Zr₅HfN₆ (P-6m2, #187), neutral nitrogen vacancy (site 2 of 3), 36-atom host supercell, chemical potentials taken from the elemental phases by PET-OMat-S (machine-learned potential) => ΔE_f 3.4 eV